Computed values

DFT-r2SCAN predicts that Ag1 In4 in I4/m, #87 has a bare intraband plasma frequency ħω_p of 8.91 eV, a lowest bare plasma energy over all polarisations of 8.72 eV, a lowest plasmon energy ħω_pl of 11.08 eV, a LSPR quality factor −ε′/ε″ (λ = 633 nm) of 2.2, a percentage of solar radiation absorbed by an opaque slab of 12 % and a VLT (10 nm film) of 15 %.
DFT-r2SCAN gives NaAlSeS in I212121 an average volume of sodium atoms by Bader partitioning of 10.4 Å^3, an average volume of aluminum atoms by Bader partitioning of 5.7 Å^3, an average volume of selenium atoms by Bader partitioning of 42.9 Å^3 and an average volume of sulfur atoms by Bader partitioning of 37.9 Å^3.
DFT-r2SCAN predicts that Ag1 As2 Pd7 in I4/mmm, #139 has an absorption cross section per unit volume of a small sphere in water from 400 to 700 nm of 19 μm²/μm³ and an absorption cross section per unit volume of a small sphere in water from 700 to 1350 nm of 5.8 μm²/μm³.
r²SCAN+U predicts that Mg2 Mn1 O4 Zn1 in I4̄2m, #121 has an energy above the convex hull of 82 meV per atom and a mass per unit volume of 3.96 g cm⁻³.
r²SCAN+rVV10 predicts that Ba2 S1 Se1 in R3m, #160 has a cell volume per atom of 34 Å3/atom.
r²SCAN+rVV10 predicts that I6 Ru1 Zr1 in P31m, #157 has an electron effective mass m* of 1.70 m₀.
r²SCAN+rVV10 predicts that C₇H₆ClNO₅ in P1̄, #2 has a calculated Eg of 2.4 eV.
DFT-HSE06 predicts that C₂₈H₃₈Cl₂Cu₂N₂P₂PtS₂ in P1̄, #2 has a calculated direct gap Eg^dir of 3.44 eV, a calculated energy gap including spin-orbit interaction of 3.31 eV and a calculated SOC-corrected minimum direct gap of 3.41 eV.
r²SCAN shifted to the HSE06 gap gives Pr4O4Se3 in Amm2 a refractive index for 589 nm light polarised parallel to the a-axis of 4.25, a b-axis refractive index at 589 nm of 2.40 and a refractive index nc at 589 nm of 2.29.
r²SCAN + spin-orbit coupling predicts that Bi1 Cd1 Sb1 Sr2 in Cmc2₁, #36 has a spin splitting ΔEVB of 0.00 meV, a valence-band spin-splitting coefficient α of 0.17 eV Å, a CB spin splitting of 0.00 meV and a conduction-band spin-splitting constant α of 0.42 eV Å.
DFT-r2SCAN gives Al8 Mg1 Sr3 in R3m, #160 a Bader partial charge averaged over Sr sites of 1.20 e, a Bader partial charge averaged over Mg sites of 1.43 e and a Bader partial charge averaged over Al sites of -0.63 e.
As measured, NaZn3(H2AsO4)(AsO4)2 (C2/c) has a density of 4.49 g/cm³ (o'danielite, calculated from X-ray cell). DFT-r2SCAN predicts that NaZn3(H2AsO4)(AsO4)2 in C2/c has an energy above the convex hull of 0.0 meV per atom, an E_coh per atom of 4.02 eV per atom and a mass per unit volume of 4.58 g cm⁻³.
Experiment gives LaPO4 (P21/c) a refractive index of 1.84 (monazite, at 589 nm, greatest principal value). r²SCAN shifted to the HSE06 gap predicts that lanthanum(III) phosphate (LaPO₄) in P2₁/c, #14 has a long-wavelength index of refraction of 1.74, a high-frequency dielectric constant of 3.03, a n at 589 nm of 1.76, a double refraction at long wavelengths of 0.038, a birefringence at 589 nm of 0.040 and a Vd of 76.
DFT-r2SCAN gives Ti6NbIr5 in Immm a N_3d(EF) of Ti in states/(eV·Ti atom) of 0.50, a N_4d(EF) of Nb in states/(eV·Nb atom) of 0.27 and a N_5d(EF) of Ir in states/(eV·Ir atom) of 0.27.
DFT-r2SCAN gives Au3 Ca3 Ge1 in C2/m, #12 a N_3d(EF) of Ca in states/(eV·Ca atom) of 0.35, a N_5d(EF) of Au in states/(eV·Au atom) of 0.070, a N_4s(EF) of Ge in states/(eV·Ge atom) of 0.031 and a N_4p(EF) of Ge in states/(eV·Ge atom) of 0.75.
DFT-r2SCAN predicts that Co3 Ge1 Y2 in P6₃/mmc, #194 has an ε2 at 3 eV excluding the intraband (Drude) term of 14 and an ε2 at 5 eV excluding the intraband (Drude) term of 8.5.
r²SCAN+U predicts that Ca1 Cu1 O7 V2 in P2/c, #13 has a Bader partial charge averaged over Ca sites of 1.66 e, a Bader partial charge averaged over Cu sites of 1.28 e, a Bader partial charge averaged over V sites of 2.30 e and a Bader partial charge averaged over O sites of -1.08 e.
r²SCAN+rVV10 predicts that Cl6 Fr2 Tc1 in Fm3̄m, #225 has a density-of-states mass of conduction electrons of 4.5 m₀, a CB effective density of states at room temperature of 2.4e+20 per cm³, a CB1–CB2 separation within the CBM spin channel of 0.04 eV, a valence-band hole effective mass of 5.5 m₀, a hole density-of-states effective mass of 6.6 m₀ and a NV (300 K) of 4.2e+20 per cm³.
DFT-r2SCAN gives CaNiAl in Pbcm a calculated Eg of 0.0 eV.
DFT-r2SCAN predicts that Co4 Ga1 Mn15 in P4/mmm, #123 has a stiffness coefficient c11 of 205 GPa, a stiffness coefficient c12 of 10.7 GPa, a stiffness coefficient c13 of 90.3 GPa, a stiffness coefficient c33 of 117 GPa, a stiffness coefficient c44 of 111 GPa and a stiffness coefficient c66 of 50.4 GPa.
DFT-r2SCAN gives SrPt2CuGa4 in R-3m a shear elastic modulus of 23.7 GPa, a Young's modulus (Y) of 64.9 GPa, a Poisson ratio of 0.37, a mass per unit volume of 9.34 g cm⁻³, an inverse volume compressibility of 77.9 GPa and an AU of 9.4.
r²SCAN+rVV10 gives Ag1 K1 Mg1 S2 in P2/c, #13 a potassium 3p occupation number per atom of 6.0, a K 3p-band center vs. VBM (occupied states) of -13.66 eV, a silver 4d occupation number per atom of 9.7, an Ag 4d-band center vs. VBM (occupied states) of -3.66 eV, a sulfur 3p occupation number per atom of 5.2 and a S 3p-band center vs. VBM (occupied states) of -2.06 eV.
DFT-r2SCAN predicts that Sc5TiPt6 in Immm has a plasma frequency of 5.21 eV, a r.m.s. Fermi speed of 5.14 ×10⁵ m/s, a ρ0 × λ of 9.98 ×10⁻¹⁶ Ω m², an ωp,min of 4.44 eV, a largest principal plasma frequency of 5.72 eV and a resistivity–mean free path product along the best axis of 8.47 ×10⁻¹⁶ Ω m².
DFT-r2SCAN gives Ge2 Pt1 Sm1 in Immm, #71 a colour parameter L* of 75, a CIELAB a* of -1, a CIELAB yellow-blue coordinate b* of 1 and a CIE 1976 a,b chroma of 1.